## Sr2CaSe3 (Cmcm)
DFT-r2SCAN results
ΔE$_f$: -2.21 eV/atom

## AgBiSF$_2$ (#63)
SevenNet-l3i5 (machine-learned potential) results
ΔE$_f$: -1.37 eV/atom

## Zn3HgSSeTe2 (Fmm2)
DFT-r2SCAN results
ΔE$_f$: -0.56 eV/atom

## Co$_3$Pt$_2$Cu$_7$ (#10)
DFT-HSE06 results
remark: doubtful: it includes the strain energy of another functional's geometry
ΔE$_f$: -0.12 eV/atom

## Y$_3$Cu$_4$Zn$_2$ (#12)
DFT-PBEsol results
ΔE$_f$: -0.29 eV/atom

## La4YSe5 (I4/m)
SevenNet-l3i5 (machine-learned potential) results
ΔE$_f$: -1.95 eV/atom

## Pd$_6$Cu$_5$Ge (#65)
DFT-HSE06 results
remark: doubtful: it includes the strain energy of another functional's geometry
ΔE$_f$: -0.38 eV/atom

## Sc$_8$Se$_6$Te$_5$S (#6)
rev-vdW-DF2 results
ΔE$_f$: -1.50 eV/atom

## Mg$_2$Pd$_2$In$_3$ (#12)
MACE-MPA-0 (machine-learned potential) results
ΔE$_f$: -0.42 eV/atom

## CaAlSi (I41md)
rVV10 results
remark: doubtful: it includes the strain energy of another functional's geometry
ΔE$_f$: -0.37 eV/atom

## LaAu$_3$Ge (#8)
DFT-r2SCAN results
remark: doubtful: it includes the strain energy of another functional's geometry
ΔE$_f$: -0.62 eV/atom

## SnAu (#221)
r2SCAN-L results
remark: doubtful: it includes the strain energy of another functional's geometry
ΔE$_f$: 0.06 eV/atom
experiment: SnAu (hexagonal, P63/mmc): formation enthalpy -30.5 kJ/mol, or -0.158 eV/atom (298 K)

## In$_2$TeS (#160), free-standing 2D crystal, 1 layer
DFT (LDA) results
remark: doubtful: it includes the strain energy of another functional's geometry
ΔE$_f$: -0.34 eV/atom

## Ti4Ru5Al (P4/mmm)
DFT (LDA) results
ΔE$_f$: -0.75 eV/atom

## PdRhRu$_{12}$ (#10)
WC results
remark: doubtful: it includes the strain energy of another functional's geometry
ΔE$_f$: 0.11 eV/atom

## MnSO4 (Cmcm)
DFT-r2SCAN results
ΔE$_f$: -1.78 eV/atom
experiment: formation enthalpy -1064 kJ/mol, or -1.838 eV/atom (298 K)

## Ca$_3$WN$_3$ (#176)
DFT-PBEsol results
ΔE$_f$: -0.94 eV/atom

## Ta$_2$C (#162)
DFT-PBEsol results
ΔE$_f$: -0.62 eV/atom
experiment: Ta2C (cph metal sublattice): formation enthalpy -210 kJ/mol (298 K)

## NaSi$_5$Ge (#36)
DFT-r2SCAN results
ΔE$_f$: 0.05 eV/atom

## Mn4Al3Zn (I4/mmm)
DFT-PBEsol results
ΔE$_f$: -0.15 eV/atom

## VRh$_4$Pt$_4$ (#139)
DFT-PBEsol results
ΔE$_f$: -0.29 eV/atom

## Sc$_2$Zn (#62)
PET-OMAD-S (machine-learned potential) results
ΔE$_f$: -0.27 eV/atom

## ScSbSe2Te (Cm)
DFT (LDA) results
remark: doubtful: it includes the strain energy of another functional's geometry
ΔE$_f$: -0.90 eV/atom

## CaMgSb (#139)
DFT-PBEsol results
ΔE$_f$: -0.77 eV/atom

## CaLaZnIn (#216)
r2SCAN+SOC results
remark: doubtful: it includes the strain energy of another functional's geometry
ΔE$_f$: -0.49 eV/atom

## W$_4$Se$_5$Te$_3$ (#156)
MACE-MPA-0+D3(BJ) (machine-learned potential) results
ΔE$_f$: -0.38 eV/atom

## CaMgCu$_4$Si$_2$Se$_6$Te$_2$ (#8)
DFT-HSE06 results
ΔE$_f$: -0.68 eV/atom

## InRhO$_3$ (#62)
SevenNet-l3i5+D3(BJ) (machine-learned potential) results
ΔE$_f$: -1.12 eV/atom

## RuNi4 (I4/m)
DFT-PBEsol results
ΔE$_f$: 0.06 eV/atom

## Cu2SiSe3 (Cmc21)
DFT (LDA) results
remark: doubtful: it includes the strain energy of another functional's geometry
ΔE$_f$: -0.16 eV/atom

## CoSeBr (#59), free-standing 2D crystal, 1 layer
r2SCAN+rVV10 results
ΔE$_f$: -0.46 eV/atom

## CsBeF$_3$ (#19)
DFT-PBEsol results
ΔE$_f$: -3.15 eV/atom